Q: What does r²SCAN+SOC give for a neutral Nb vacancy defect (VNb) (site 1 of 2) in Nb2Ta3HfN6 [P3m1, No. 156] (48 atoms/cell)?
A: The near-Fermi-level density of states (DOS, window half-width ≈ 0.4 eV) is 0.264 states/eV per atom.

Task: estimate the SevenNet-0 (machine-learned potential) result for the ZrRb2Br6 (111) surface [Fm-3m, No. 225] (film 18.4 angstroms in thickness).
Answer: surface energy 0.02 J m⁻²